Computed values

* SiH2I2 adsorbate on TiN(111) with a mixed O/O-H termination (2:1) that completely fills the next-layer N sites, molecularly adsorbed at 1.08 per nm²: r2SCAN+rVV10 (remark: an idealized termination) surface distortion energy 0.01 eV, E(adsorbate in adsorbed geometry) − E(relaxed free adsorbate) 0.00 eV, adsorbate-surface interaction energy relative to the deformed fragments -0.60 eV, non-local dispersion part of the adsorption energy -0.38 eV, change in zero-point energy upon adsorption 0.01 eV, highest harmonic wavenumber of the adsorbate 2261 cm^-1
* atomic H adsorbed on a free monolayer of MoS2, with one top S in 16 missing, coverage of 0.72 × 10¹⁴ cm⁻²: r2SCAN+rVV10 surface distortion energy 0.08 eV, adsorbate-surface interaction energy relative to the deformed fragments -2.78 eV, non-local dispersion part of the adsorption energy -0.04 eV, change in zero-point energy upon adsorption 0.15 eV, highest harmonic wavenumber of the adsorbate 1097 cm^-1
* InMe3 adsorbed on bare bixbyite Y2O3(111), coverage 0.52 per nm², intact: r2SCAN+rVV10 surface distortion energy 0.21 eV, E(adsorbate in adsorbed geometry) − E(relaxed free adsorbate) 0.32 eV, adsorbate-surface interaction energy relative to the deformed fragments -2.65 eV, non-local dispersion part of the adsorption energy -0.42 eV
* atomic sulfur on the bare NiAl(110) surface, coverage of 1.08 × 10¹⁴ cm⁻²: r2SCAN+rVV10 surface distortion energy 0.20 eV, adsorbate-surface interaction energy relative to the deformed fragments -5.29 eV, non-local dispersion part of the adsorption energy -0.17 eV, change in zero-point energy upon adsorption 0.04 eV, highest harmonic wavenumber of the adsorbate 376 cm^-1
* ethylenediamine adsorbed on hydroxylated α-Al2O3(0001), with 15.3 bridging OH per nm², molecularly adsorbed at 0.73 per nm²: r2SCAN+rVV10 surface distortion energy 0.09 eV, E(adsorbate in adsorbed geometry) − E(relaxed free adsorbate) 0.02 eV, adsorbate-surface interaction energy relative to the deformed fragments -1.00 eV, non-local dispersion part of the adsorption energy -0.28 eV
* HCHO on Si(111) terminated by one H atom per surface Si atom, molecularly adsorbed at 0.87 per nm²: r2SCAN+rVV10 surface distortion energy 0.01 eV, E(adsorbate in adsorbed geometry) − E(relaxed free adsorbate) 0.00 eV, adsorbate-surface interaction energy relative to the deformed fragments -0.16 eV, non-local dispersion part of the adsorption energy -0.10 eV, change in zero-point energy upon adsorption 0.03 eV, highest harmonic wavenumber of the adsorbate 2908 cm^-1
* SiMe2Cl2 adsorbed on β-Si3N4(0001) with 6.0 NH2 and 6.0 NH per nm², molecularly adsorbed at 0.67 per nm²: r2SCAN+rVV10 surface distortion energy 0.01 eV, E(adsorbate in adsorbed geometry) − E(relaxed free adsorbate) 0.01 eV, adsorbate-surface interaction energy relative to the deformed fragments -0.46 eV, non-local dispersion part of the adsorption energy -0.27 eV
* adsorbed W(CO)6 on clean anatase-TiO2(101), molecularly adsorbed at 0.86 per nm²: r2SCAN+rVV10 surface distortion energy 0.03 eV, E(adsorbate in adsorbed geometry) − E(relaxed free adsorbate) 0.06 eV, adsorbate-surface interaction energy relative to the deformed fragments -0.97 eV, non-local dispersion part of the adsorption energy -0.47 eV